DFT results

Compound  Space group  System  Theory  Remark  Result
(101)-oriented Co₂Cu₂Al surface  I4/mmm  thickness t = 8.2 Å  PBEsol  -  electron work function 4.38 eV
La6RuIr2Rh  R3  Y substituting for La (site 2 of 2), 1 in 18  r2SCAN  -  substitution energy E_sub 0.00 eV
Ir₃Fe₂Ni₂  Cmcm  -  PBEsol  -  compression modulus 266 GPa
(100)-oriented HfTi₄MoN₆ surface  C2/m  thickness t = 4.5 Å  HSE06  -  electron work function 3.49 eV
AgAlSTe  Cc  -  HSE06  -  E_f -0.67 eV/atom
(001)-oriented HgPb₂Br₄ surface  C2/m  thickness t = 21.7 Å  HSE12s  -  VBM depth below vacuum 6.97 eV
Ti3RhZn2  P4mm  Li substituting for Zn (next to 1 Rh, 9 Ti and 4 Zn), 1 in 8  PBEsol  -  N(E) within ~0.4 eV of EF 0.806 states/eV per atom
CaRuGa2  R-3m  -  r2SCAN  -  cell length a 4.196 Å; length of lattice vector c 15.79 Å
Sc2NiAl8  P4/mmm  Ti substituting for Sc, 1 in 8  rev-vdW-DF2  doubtful: it includes the strain energy of another functional's geometry  substitution energy E_sub 0.45 eV
Cd₅ZnS₆  P31m  N(S) defect (site 1 of 3), substitution level 1/18  r2SCAN  -  cell length a 7.048 Å; length of lattice vector c 6.645 Å; mean dopant-site bond length (CN = 4) 2.183 Å; change in cell volume per atom -2.448 %
TiNbWAl  F-43m  neutral W-on-Nb antisite, 32-atom cell  TPSS  -  N(E) within ~0.4 eV of EF 0.762 states/eV per atom
Zn3Al2Sn3N8  Pm  neutral Al vacancy (site 2 of 2), 32-atom cell, from the pure elements  HSE06  doubtful: it includes the strain energy of another functional's geometry  E_f 7.40 eV